Relaxed structures from a DFT study of Mg on Al's site next to Si on Al's site in Al2O3 (R-3c)

They can include metastable forms and reference structures, such as a clean host or a free molecule. Learned potentials proposed many of the starting structures, and made any amorphous part.

A periodic cell (Al74MgO114Si, charge +1, net moment 1 μB), relaxed in HSE06:
190
Lattice="4.7529 10.9763 -4.3267 7.1293 -9.6043 -4.3267 -11.8822 -1.372 -4.3267" pbc="T T T"
O -0.724 -1.489 -11.907
O 1.667 0.102 -11.947
O -0.923 1.361 -11.909
Al -0.005 -0.001 -11.063
Al -0.002 -2.748 -10.578
Al -2.377 1.375 -10.578
Al 2.379 1.387 -10.518
O 0.734 -1.251 -9.755
O -1.656 -5.391 -9.728
O -3.835 -4.106 -9.749
O 0.92 -4.119 -9.737
O -1.646 -2.859 -9.732
O 3.102 -2.855 -9.738
O -4.025 -1.256 -9.737
O 5.474 -1.257 -9.735
O -1.453 0.001 -9.741
O 3.292 -0.001 -9.74
O -4.025 1.263 -9.742
O 0.723 1.269 -9.742
O 5.467 1.264 -9.749
O 3.112 2.843 -9.688
O -1.649 2.858 -9.737
O -3.834 4.121 -9.735
O 0.921 4.148 -9.681
O -1.647 5.38 -9.735
Al -4.749 -5.466 -8.879
Al 0.004 -5.496 -8.912
Al -2.376 -1.368 -8.897
Al 2.373 -1.374 -8.893
Al 7.123 -1.367 -8.889
Al -4.75 2.744 -8.899
Al 4.754 2.748 -8.89
Al -0.012 2.757 -8.884
Al -2.373 6.858 -8.895
Al -4.782 -8.236 -8.422
Al -2.383 -4.102 -8.409
Al 2.393 -4.106 -8.419
Al -4.747 -0.002 -8.419
Al -0.003 0.006 -8.415
Al 4.751 0.002 -8.405
Al 9.503 -0.004 -8.409
Al -2.38 4.12 -8.412
Al 2.342 4.081 -8.399
Al -4.755 8.197 -8.415
O -3.128 -8.511 -7.661
O -0.97 -9.607 -7.605
O -5.465 -6.756 -7.561
O -0.616 -6.723 -7.591
O 1.507 -5.477 -7.581
O -3.342 -5.396 -7.57
O -5.51 -4.21 -7.56
O -0.727 -4.23 -7.559
O 4.035 -4.225 -7.572
O -3.107 -2.613 -7.571
O 1.649 -2.628 -7.58
O 6.398 -2.627 -7.57
O -5.681 -1.363 -7.569
O -0.919 -1.368 -7.578
O 3.83 -1.371 -7.571
O 8.586 -1.372 -7.576
O -3.102 -0.103 -7.573
O 1.648 -0.109 -7.576
O 6.401 -0.107 -7.574
O -5.472 1.48 -7.58
O -0.731 1.485 -7.573
O 4.028 1.479 -7.557
O 8.778 1.482 -7.576
O -3.299 2.747 -7.574
O 1.442 2.732 -7.552
O 6.204 2.746 -7.574
O -5.485 4 -7.574
O -0.74 4.003 -7.559
O 4.013 4.013 -7.576
O 8.787 4.006 -7.576
O -7.862 5.592 -7.571
O -3.11 5.606 -7.578
O 1.645 5.612 -7.558
O -5.678 6.847 -7.577
O -0.928 6.866 -7.569
O -3.111 8.123 -7.575
Mg -2.394 -6.924 -6.857
Al -7.122 -6.855 -6.727
Al 2.403 -6.868 -6.732
Al -4.76 -2.736 -6.736
Al 0 -2.735 -6.743
Al 4.756 -2.743 -6.726
Al 9.497 -2.748 -6.727
Al -7.104 1.362 -6.749
Al -2.377 1.378 -6.732
Al 2.375 1.365 -6.723
Al 7.13 1.375 -6.733
Al -4.754 5.481 -6.731
Al -0.013 5.486 -6.728
Al 4.764 5.468 -6.718
Al -2.386 9.595 -6.724
Al 0.09 -5.486 -6.314
Al -2.383 -1.358 -6.256
Al 2.381 -1.373 -6.253
Al -4.748 2.743 -6.257
Al 7.13 6.857 -6.255
Al 2.374 -9.607 -6.249
Al -4.734 -5.484 -6.243
Al 4.766 -5.484 -6.248
Al -7.134 -1.356 -6.249
Al 7.126 -1.367 -6.25
Al -9.519 2.734 -6.242
Al -0.003 2.741 -6.242
Al 4.75 2.733 -6.246
Al 2.352 6.839 -6.217
Al -2.38 6.859 -6.248
O 3.109 -8.126 -5.41
O 0.934 -6.854 -5.409
O 5.701 -6.885 -5.415
O 3.121 -5.605 -5.405
O 7.855 -5.612 -5.394
O -8.778 -3.977 -5.417
O -4.035 -3.984 -5.396
O 0.744 -3.999 -5.425
O 5.485 -4.005 -5.4
O -6.225 -2.727 -5.399
O -1.461 -2.724 -5.401
O 3.3 -2.741 -5.403
O -4.032 -1.476 -5.405
O 0.73 -1.483 -5.415
O 5.475 -1.479 -5.403
O -8.81 -1.387 -5.355
O -6.408 0.122 -5.405
O -1.648 0.116 -5.405
O 3.103 0.11 -5.402
O -3.831 1.377 -5.409
O 0.92 1.369 -5.4
O 5.675 1.372 -5.406
O -6.419 2.615 -5.436
O -1.646 2.63 -5.4
O 3.102 2.631 -5.402
O -4.023 4.227 -5.415
O 0.724 4.227 -5.403
O 5.474 4.221 -5.404
O -1.459 5.489 -5.408
O 3.297 5.481 -5.399
O 0.716 6.749 -5.398
O 5.476 6.744 -5.419
O 3.107 8.327 -5.423
O 0.923 9.605 -5.407
O -1.533 -5.473 -5.253
O -8.664 1.296 -5.341
Al 4.75 -8.246 -4.567
Al 2.388 -4.122 -4.57
Al -4.746 0.008 -4.568
Al 0 -0.002 -4.573
Al 4.754 0.005 -4.567
Al -2.376 4.115 -4.568
Al 2.367 4.109 -4.562
Al 4.748 8.22 -4.569
Al -2.437 -4.013 -4.514
Si -9.532 -0.02 -4.512
Al 2.383 -6.861 -4.086
Al -4.786 -2.724 -4.083
Al 0.014 -2.738 -4.117
Al 4.746 -2.735 -4.078
Al -7.107 1.381 -4.084
Al -2.368 1.37 -4.085
Al 2.374 1.367 -4.085
Al -0.004 5.494 -4.082
Al 4.746 5.478 -4.075
O -0.916 -4.141 -3.28
O 1.643 -2.866 -3.254
O 1.65 -5.381 -3.246
O 3.829 -4.113 -3.24
O -3.123 -2.842 -3.229
O -0.724 -1.272 -3.248
O -5.496 -1.249 -3.243
O 4.009 -1.243 -3.221
O -3.293 -0.001 -3.244
O 1.458 -0.011 -3.247
O -5.468 1.257 -3.247
O -0.713 1.254 -3.228
O 4.02 1.266 -3.236
O 1.646 2.848 -3.236
O -3.087 2.853 -3.241
O -0.917 4.119 -3.242
O 3.822 4.097 -3.22
O 1.646 5.368 -3.241
Al -2.374 -1.367 -2.397
Al 2.354 -1.389 -2.424
Al 0.001 2.754 -2.42
Al 0.008 -0.021 -1.933
O 0.928 -1.387 -1.091
O -1.636 -0.121 -1.082
O 0.816 1.432 -1.064

A periodic cell (Al74MgO114Si), relaxed in HSE06:
190
Lattice="4.7529 10.9763 -4.3267 7.1293 -9.6043 -4.3267 -11.8822 -1.372 -4.3267" pbc="T T T"
O -0.724 -1.474 -11.901
O 1.676 0.124 -11.889
O -0.919 1.369 -11.901
Al 0.004 0.001 -11.056
Al -0.002 -2.743 -10.58
Al -2.369 1.37 -10.584
Al 2.36 1.385 -10.559
O 3.302 0.016 -9.754
O -4.008 1.258 -9.76
O -1.645 -5.373 -9.724
O -3.833 -4.114 -9.729
O 0.919 -4.115 -9.73
O -1.647 -2.857 -9.731
O 3.103 -2.854 -9.736
O -4.023 -1.262 -9.731
O 0.732 -1.258 -9.742
O 5.479 -1.256 -9.733
O -1.451 -0.003 -9.737
O 0.722 1.261 -9.73
O 5.482 1.263 -9.733
O -1.644 2.857 -9.742
O 3.105 2.852 -9.733
O -3.831 4.115 -9.731
O 0.925 4.114 -9.733
O -1.647 5.379 -9.735
Al -4.75 -5.493 -8.896
Al 0.005 -5.476 -8.885
Al -2.373 -1.374 -8.894
Al 2.378 -1.367 -8.901
Al 7.128 -1.376 -8.888
Al -4.738 2.73 -8.887
Al -0.003 2.746 -8.888
Al 4.752 2.744 -8.884
Al -2.375 6.866 -8.896
Al -4.757 -8.232 -8.412
Al -2.382 -4.118 -8.414
Al 2.378 -4.114 -8.412
Al -4.74 0.001 -8.412
Al -0.002 -0.001 -8.412
Al 4.756 0 -8.409
Al 9.507 -0.001 -8.412
Al -2.37 4.125 -8.411
Al 2.374 4.112 -8.409
Al -4.75 8.229 -8.414
O -0.855 -9.53 -7.607
O -3.114 -8.355 -7.551
O -0.697 -6.844 -7.607
O -5.48 -6.75 -7.571
O -3.287 -5.5 -7.572
O 1.45 -5.475 -7.551
O -0.731 -4.258 -7.563
O -5.473 -4.233 -7.571
O 4.023 -4.229 -7.571
O -3.105 -2.636 -7.568
O 1.644 -2.634 -7.574
O 6.393 -2.627 -7.572
O -0.915 -1.381 -7.575
O 3.829 -1.374 -7.583
O 8.583 -1.369 -7.569
O -3.086 -0.118 -7.573
O 1.648 -0.112 -7.583
O 6.402 -0.108 -7.569
O -5.358 1.499 -7.599
O -0.725 1.483 -7.569
O 4.026 1.483 -7.573
O 8.778 1.483 -7.584
O 1.457 2.741 -7.569
O 6.208 2.745 -7.573
O -3.262 2.768 -7.563
O -0.72 4.008 -7.571
O 4.023 4.003 -7.573
O 8.78 4.003 -7.583
O -7.862 5.619 -7.573
O -3.105 5.609 -7.571
O 1.648 5.602 -7.583
O -5.672 6.862 -7.568
O -0.922 6.862 -7.571
O -3.1 8.136 -7.571
O -5.673 -1.358 -7.549
O -5.495 3.999 -7.549
Mg -7.13 1.372 -6.853
Al -7.13 -6.864 -6.729
Al -2.373 -6.875 -6.731
Al 2.361 -6.857 -6.731
Al -4.759 -2.742 -6.728
Al -0.002 -2.749 -6.729
Al 4.749 -2.743 -6.729
Al 9.5 -2.746 -6.733
Al -2.376 1.377 -6.733
Al 2.378 1.366 -6.726
Al 7.133 1.377 -6.726
Al -4.753 5.482 -6.728
Al 0.003 5.49 -6.729
Al 4.746 5.488 -6.726
Al -2.367 9.615 -6.73
Al -4.75 -5.491 -6.251
Al 4.748 -5.49 -6.251
Al -7.145 -1.356 -6.253
Al -2.376 -1.372 -6.253
Al 2.37 -1.379 -6.257
Al -9.485 2.749 -6.253
Al -4.76 2.723 -6.253
Al -2.377 6.864 -6.251
Al 2.373 6.868 -6.257
Al 2.372 -9.625 -6.232
Al 0.018 -5.482 -6.232
Al 7.126 -1.37 -6.245
Al 0.003 2.745 -6.245
Al 4.752 2.744 -6.238
Al 7.128 6.856 -6.245
O 3.087 -8.124 -5.428
O 0.917 -6.861 -5.406
O 5.672 -6.862 -5.409
O -1.638 -5.613 -5.428
O 3.1 -5.603 -5.406
O 7.865 -5.605 -5.403
O -8.78 -4.007 -5.402
O -4.024 -4.006 -5.409
O 0.73 -4.001 -5.403
O 5.481 -4.008 -5.408
O 3.296 -2.75 -5.415
O -6.209 -2.734 -5.404
O -1.456 -2.749 -5.416
O -8.784 -1.482 -5.398
O -4.024 -1.483 -5.403
O 0.723 -1.487 -5.411
O 5.478 -1.484 -5.405
O -1.651 0.109 -5.404
O 3.093 0.097 -5.433
O -3.831 1.366 -5.398
O 0.918 1.37 -5.405
O 5.675 1.372 -5.401
O -1.647 2.632 -5.402
O 3.103 2.631 -5.401
O -4.034 4.223 -5.403
O 0.727 4.229 -5.404
O 5.479 4.229 -5.401
O -1.46 5.489 -5.408
O 3.29 5.504 -5.433
O 0.723 6.752 -5.415
O 5.48 6.751 -5.404
O 3.103 8.349 -5.411
O 0.922 9.6 -5.403
O -6.424 0.114 -5.306
O -8.572 1.389 -5.305
O -6.394 2.612 -5.305
Al 4.747 -8.233 -4.574
Al -2.374 -4.121 -4.574
Al 2.379 -4.115 -4.561
Al -9.519 -0.002 -4.558
Al -4.746 -0.01 -4.558
Al -0.004 -0.003 -4.567
Al 4.733 -0.007 -4.56
Al -2.383 4.115 -4.57
Al 2.38 4.136 -4.56
Al 4.752 8.236 -4.567
Si -7.13 1.372 -4.181
Al 2.373 -6.857 -4.082
Al 4.757 -2.755 -4.084
Al -4.752 -2.747 -4.085
Al -0.001 -2.742 -4.086
Al -2.377 1.377 -4.087
Al 2.37 1.359 -4.085
Al -0.012 5.489 -4.084
Al 4.744 5.5 -4.085
O -0.922 -4.116 -3.257
O 3.977 1.146 -3.272
O -5.579 1.281 -3.281
O 3.756 4.215 -3.272
O 1.644 -5.378 -3.242
O 3.83 -4.126 -3.245
O -3.104 -2.852 -3.247
O 1.646 -2.859 -3.242
O -5.467 -1.263 -3.224
O -0.739 -1.262 -3.248
O 4.028 -1.304 -3.237
O -3.323 0.017 -3.236
O 1.44 -0.013 -3.246
O -0.731 1.262 -3.242
O 1.66 2.847 -3.223
O -3.121 2.852 -3.245
O -0.93 4.111 -3.244
O 1.609 5.395 -3.236
Al -2.38 -1.369 -2.402
Al 2.38 -1.376 -2.407
Al 0.004 2.747 -2.402
Al -0.001 -0.002 -1.926
O 0.92 -1.37 -1.077
O -1.654 -0.109 -1.089
O 0.727 1.481 -1.076

A periodic cell (Al74MgO114Si, charge -2), relaxed in HSE06:
190
Lattice="4.7529 10.9763 -4.3267 7.1293 -9.6043 -4.3267 -11.8822 -1.372 -4.3267" pbc="T T T"
O -0.725 -1.495 -11.926
O 1.655 0.12 -11.92
O -0.93 1.374 -11.919
Al 0.002 -0.002 -10.877
Al -0.001 -2.749 -10.609
Al -2.372 1.368 -10.598
Al 2.373 1.373 -10.593
O 0.769 -1.348 -9.865
O 0.92 -4.136 -9.75
O -1.54 -0.005 -9.846
O 0.767 1.337 -9.846
O 5.495 1.253 -9.752
O 0.914 4.13 -9.756
O -1.654 -5.368 -9.721
O -3.833 -4.107 -9.727
O -1.646 -2.854 -9.724
O 3.1 -2.86 -9.735
O -4.02 -1.26 -9.732
O 5.479 -1.265 -9.727
O 3.297 -0.001 -9.725
O -4.03 1.265 -9.739
O -1.649 2.857 -9.725
O 3.111 2.863 -9.741
O -3.828 4.117 -9.727
O -1.648 5.381 -9.731
Al -4.743 -5.493 -8.89
Al -0.003 -5.484 -8.891
Al 2.272 -1.364 -8.94
Al 7.133 -1.359 -8.888
Al -2.314 -1.302 -8.936
Al -4.751 2.739 -8.898
Al 0.032 2.668 -8.934
Al 4.76 2.724 -8.884
Al -2.389 6.859 -8.889
Al -4.753 -8.249 -8.409
Al -2.377 -4.093 -8.411
Al 2.38 -4.121 -8.424
Al -4.751 -0.008 -8.426
Al 4.742 -0.009 -8.407
Al 9.523 0.011 -8.41
Al -2.366 4.11 -8.409
Al 2.356 4.113 -8.419
Al -4.77 8.243 -8.41
O -0.915 -9.605 -7.571
O -3.083 -8.316 -7.623
O -0.732 -6.75 -7.567
O -5.478 -6.748 -7.571
O -3.296 -5.473 -7.574
O 1.457 -5.502 -7.578
O -5.481 -4.231 -7.57
O -0.728 -4.239 -7.566
O 4.033 -4.234 -7.573
O 1.653 -2.677 -7.566
O -3.099 -2.622 -7.553
O 6.408 -2.632 -7.568
O -5.673 -1.378 -7.57
O 3.824 -1.378 -7.553
O 8.59 -1.366 -7.568
O 1.594 -0.195 -7.615
O -3.108 -0.113 -7.567
O 6.408 -0.121 -7.572
O -0.765 1.443 -7.569
O -5.488 1.482 -7.577
O 4.145 1.5 -7.601
O 8.746 1.491 -7.622
O -3.311 2.746 -7.57
O 1.367 2.823 -7.604
O 6.24 2.765 -7.563
O -5.478 4.006 -7.572
O 4.017 4.01 -7.573
O 8.783 4.013 -7.572
O -7.861 5.596 -7.572
O -3.103 5.6 -7.571
O 1.642 5.618 -7.575
O -5.662 6.824 -7.629
O -0.927 6.867 -7.57
O -3.11 8.121 -7.567
O -0.897 -1.387 -7.548
O -0.763 4.015 -7.54
Si 0.014 -0.009 -7.077
Al -7.12 -6.868 -6.721
Al -2.393 -6.863 -6.732
Al 2.375 -6.866 -6.726
Al -4.766 -2.751 -6.732
Al 0.046 -2.838 -6.673
Al 4.767 -2.751 -6.731
Al 9.509 -2.733 -6.722
Al -7.136 1.374 -6.731
Al -2.46 1.385 -6.679
Mg 2.418 1.425 -6.747
Al 7.133 1.374 -6.738
Al -4.754 5.499 -6.738
Al -0.007 5.505 -6.732
Al 4.754 5.479 -6.727
Al -2.384 9.607 -6.72
Al -4.786 2.767 -6.252
Al 2.378 -9.608 -6.243
Al -4.755 -5.491 -6.249
Al -0.009 -5.539 -6.244
Al 4.759 -5.491 -6.249
Al -7.135 -1.373 -6.249
Al -2.437 -1.402 -6.222
Al 2.438 -1.406 -6.222
Al 7.137 -1.362 -6.243
Al 4.763 2.739 -6.246
Al -9.503 2.751 -6.233
Al 0.024 2.823 -6.222
Al -2.388 6.866 -6.242
Al 2.375 6.863 -6.248
Al 7.133 6.859 -6.238
O 3.112 -8.114 -5.417
O 0.927 -6.883 -5.408
O 5.674 -6.855 -5.415
O -1.658 -5.6 -5.408
O 3.109 -5.605 -5.408
O 7.854 -5.59 -5.405
O 0.721 -4.098 -5.39
O -8.773 -4.004 -5.409
O -4.03 -4.002 -5.408
O 5.498 -4.013 -5.411
O -6.22 -2.752 -5.407
O -1.45 -2.754 -5.405
O 3.332 -2.788 -5.399
O -8.777 -1.484 -5.415
O -4.069 -1.492 -5.4
O 5.489 -1.491 -5.403
O -6.406 0.11 -5.406
O 3.107 0.066 -5.352
O -8.576 1.37 -5.402
O -3.9 1.412 -5.397
O 5.686 1.361 -5.403
O -6.416 2.637 -5.404
O -1.665 2.632 -5.411
O -4.023 4.232 -5.41
O 5.493 4.239 -5.41
O 0.741 4.294 -5.395
O -1.459 5.501 -5.4
O 3.299 5.5 -5.402
O 5.476 6.747 -5.412
O 0.725 6.774 -5.411
O 3.104 8.342 -5.422
O 0.922 9.599 -5.413
O 0.853 -1.689 -5.326
O -1.869 0.1 -5.324
O 3.197 2.693 -5.326
O 0.944 1.616 -5.234
Al 0.024 0.039 -4.727
Al 4.772 -8.24 -4.57
Al -2.378 -4.119 -4.563
Al 2.375 -4.136 -4.554
Al -9.521 -0.008 -4.568
Al -4.771 0.009 -4.555
Al 4.745 -0.006 -4.562
Al -2.374 4.118 -4.567
Al 4.753 8.251 -4.575
Al 2.398 4.124 -4.545
Al 2.39 -6.866 -4.085
Al 4.756 -2.757 -4.084
Al -4.765 -2.742 -4.085
Al -7.141 1.369 -4.087
Al 2.39 1.404 -4.099
Al 0.011 5.5 -4.085
Al 4.758 5.498 -4.088
Al 0.011 -2.751 -4.047
Al -2.393 1.369 -4.05
O -3.107 -2.848 -3.255
O -0.736 -1.262 -3.269
O 1.456 0.002 -3.266
O -0.914 4.117 -3.254
O 1.657 -5.389 -3.238
O -0.922 -4.121 -3.239
O 3.843 -4.13 -3.239
O 1.663 -2.889 -3.215
O -5.494 -1.267 -3.246
O 4.035 -1.279 -3.232
O -3.334 0.005 -3.219
O -5.495 1.263 -3.243
O -0.748 1.267 -3.241
O 4.034 1.255 -3.228
O -3.109 2.861 -3.241
O 1.684 2.897 -3.191
O 3.85 4.151 -3.212
O 1.653 5.4 -3.235
Al -2.373 -1.367 -2.406
Al 2.373 -1.366 -2.411
Al 0.012 2.741 -2.409
Al 0 0.003 -1.985
O 0.921 -1.369 -1.111
O -1.648 -0.116 -1.106
O 0.725 1.485 -1.104

A periodic cell (Al74MgO114Si, charge +1, net moment 1 μB), relaxed in DD-r2SCAN (32.2% exact exchange):
190
Lattice="4.7188 10.8976 -4.2966 7.0782 -9.5354 -4.2966 -11.797 -1.3622 -4.2966" pbc="T T T"
O 1.654 0.099 -11.863
O -0.719 -1.477 -11.82
O -0.917 1.351 -11.825
Al -0.006 -0.002 -10.983
Al -0.002 -2.728 -10.504
Al -2.363 1.362 -10.506
Al 2.358 1.37 -10.449
O -1.644 -5.354 -9.662
O -3.807 -4.079 -9.678
O 0.914 -4.091 -9.671
O -1.633 -2.839 -9.663
O 3.081 -2.834 -9.67
O -3.996 -1.249 -9.669
O 0.729 -1.245 -9.684
O 5.436 -1.249 -9.668
O -1.445 -0.001 -9.673
O 3.268 -0.003 -9.672
O -3.998 1.254 -9.676
O 0.716 1.256 -9.674
O 5.426 1.257 -9.682
O -1.642 2.835 -9.669
O -3.808 4.091 -9.668
O -1.634 5.34 -9.666
O 3.085 2.815 -9.623
O 0.908 4.107 -9.613
Al 0.005 -5.459 -8.86
Al -4.713 -5.429 -8.813
Al -2.36 -1.36 -8.833
Al 2.357 -1.365 -8.828
Al 7.073 -1.358 -8.827
Al -4.719 2.724 -8.839
Al -0.021 2.729 -8.824
Al 4.716 2.731 -8.833
Al -2.355 6.807 -8.832
Al -4.748 -8.178 -8.363
Al -2.364 -4.075 -8.351
Al 2.379 -4.076 -8.364
Al -4.713 -0.003 -8.362
Al -0.004 0.002 -8.355
Al -2.364 4.09 -8.354
Al -4.72 8.137 -8.356
Al 4.717 0.003 -8.348
Al 9.436 -0.004 -8.349
Al 2.302 4.032 -8.34
O -0.962 -9.54 -7.555
O -3.105 -8.452 -7.61
O -5.425 -6.708 -7.508
O -0.61 -6.678 -7.545
O -3.308 -5.361 -7.509
O 1.504 -5.441 -7.535
O -5.466 -4.182 -7.505
O -0.717 -4.201 -7.508
O 4.008 -4.194 -7.519
O -3.083 -2.597 -7.518
O 1.637 -2.613 -7.524
O 6.353 -2.609 -7.517
O -5.639 -1.355 -7.516
O -0.912 -1.36 -7.522
O 3.804 -1.361 -7.517
O 8.524 -1.362 -7.52
O -3.081 -0.104 -7.52
O 1.635 -0.111 -7.522
O 6.353 -0.105 -7.521
O -5.434 1.468 -7.531
O -0.73 1.47 -7.52
O 3.996 1.473 -7.505
O 8.712 1.472 -7.522
O -3.275 2.726 -7.522
O 1.426 2.701 -7.497
O 6.155 2.731 -7.523
O -5.446 3.971 -7.523
O -0.735 3.973 -7.506
O 3.973 4.005 -7.549
O 8.722 3.978 -7.524
O -7.806 5.551 -7.517
O -3.088 5.564 -7.525
O 1.637 5.567 -7.514
O -5.636 6.799 -7.522
O -0.919 6.815 -7.516
O -3.088 8.065 -7.522
Mg -2.372 -6.886 -6.807
Al -7.071 -6.806 -6.679
Al 2.392 -6.822 -6.686
Al -4.722 -2.719 -6.686
Al 0 -2.716 -6.687
Al 4.722 -2.723 -6.677
Al 9.429 -2.728 -6.679
Al -7.054 1.351 -6.703
Al -2.361 1.366 -6.684
Al 2.358 1.351 -6.672
Al 7.076 1.366 -6.686
Al -4.72 5.441 -6.685
Al -0.008 5.446 -6.681
Al 4.719 5.446 -6.679
Al -2.369 9.526 -6.677
Al 0.107 -5.446 -6.294
Al 2.355 -9.538 -6.206
Al -4.696 -5.448 -6.196
Al 4.733 -5.444 -6.205
Al -2.365 -1.351 -6.212
Al 2.363 -1.366 -6.208
Al 7.076 -1.358 -6.206
Al -7.081 -1.349 -6.207
Al -9.45 2.714 -6.201
Al -4.712 2.723 -6.217
Al -0.005 2.719 -6.198
Al 4.716 2.716 -6.206
Al -2.361 6.809 -6.205
Al 2.349 6.799 -6.172
Al 7.078 6.808 -6.21
O 3.084 -8.067 -5.372
O 0.924 -6.802 -5.377
O 5.659 -6.834 -5.377
O 3.098 -5.563 -5.368
O 7.801 -5.572 -5.355
O -3.995 -3.96 -5.353
O 0.735 -3.978 -5.383
O 5.448 -3.978 -5.361
O -8.713 -3.949 -5.378
O -6.178 -2.71 -5.362
O -1.452 -2.706 -5.36
O 3.276 -2.722 -5.365
O -4.002 -1.466 -5.367
O 0.725 -1.476 -5.373
O 5.437 -1.469 -5.364
O -6.361 0.118 -5.369
O -1.635 0.113 -5.367
O 3.081 0.108 -5.365
O -3.805 1.366 -5.372
O 0.912 1.357 -5.361
O 5.632 1.363 -5.37
O -6.371 2.595 -5.402
O -1.634 2.61 -5.363
O 3.08 2.616 -5.369
O -3.991 4.195 -5.379
O 0.721 4.195 -5.368
O 5.431 4.192 -5.374
O -1.447 5.449 -5.37
O 3.272 5.443 -5.36
O 0.716 6.701 -5.363
O 5.438 6.698 -5.376
O 3.081 8.277 -5.372
O 0.913 9.539 -5.367
O -1.532 -5.437 -5.267
O -8.745 -1.377 -5.32
O -8.602 1.285 -5.308
Al 4.714 -8.185 -4.534
Al 2.369 -4.092 -4.536
Al -2.409 -3.977 -4.459
Si -9.462 -0.021 -4.484
Al -4.711 0.007 -4.535
Al 0 -0.005 -4.538
Al 4.721 0.004 -4.535
Al -2.357 4.086 -4.536
Al 2.351 4.081 -4.53
Al 4.714 8.163 -4.534
Al 2.363 -6.809 -4.058
Al -4.75 -2.706 -4.054
Al 0.007 -2.723 -4.072
Al -7.054 1.369 -4.059
Al -2.35 1.359 -4.057
Al 2.357 1.357 -4.057
Al 4.712 5.44 -4.051
Al -0.003 5.455 -4.056
Al 4.714 -2.717 -4.049
O 1.634 -5.34 -3.224
O -0.921 -4.089 -3.236
O 3.803 -4.084 -3.217
O -3.106 -2.815 -3.199
O 1.633 -2.844 -3.228
O -0.721 -1.258 -3.221
O -5.458 -1.241 -3.221
O 3.981 -1.236 -3.198
O -3.27 0 -3.221
O 1.449 -0.011 -3.223
O -5.429 1.249 -3.226
O -0.708 1.247 -3.206
O 3.991 1.257 -3.215
O -3.062 2.831 -3.219
O 1.635 2.827 -3.215
O -0.908 4.09 -3.219
O 3.796 4.067 -3.199
O 1.634 5.33 -3.218
Al -2.358 -1.352 -2.375
Al 2.339 -1.378 -2.404
Al 0.002 2.734 -2.402
Al 0.007 -0.02 -1.919
O 0.921 -1.375 -1.081
O -1.625 -0.115 -1.073
O 0.812 1.422 -1.058
